First-principles data

According to HSE, P on Si's site with added H near the interface of nitrided SiO2 on 4H-SiC(11-20) (2.2 Å into the 4H-SiC from interface 1) (remark: one site in one model; its depth differs with its charge; this method missed its lab check) has a thermodynamic transition level ε(+2/0) relative to the 4H-SiC valence band maximum of 2.21 eV.